HSE06-D3(BJ)//r2SCAN+rVV10 gives the reaction O-SiMe3* + Ta(NMe2)5 → O-Ta(NMe2)4* + SiMe3(NMe2) (inhibitor's displacement; following O-H* + SiMe3(NMe2) → O-SiMe3* + HNMe2; the grafted Si is bonded to one O of the surface) on SiO2(101) surface (α-cristobalite) bearing 4.9 OH/nm² as single silanols (surface supercell of 1.63 nm²) (remark: not checked against measurements) an adsorption energy before reaction (negative if bound) of -1.06 eV, a reaction energy (from the separated reactants to the separated products) of -0.36 eV, a reaction energy (from the separated reactants to the separated products, at the best site found) of -0.46 eV, a reaction energy (from the separated reactants to the adsorbed products, before desorption) of -0.79 eV and a desorption energy of the gaseous product of 0.43 eV.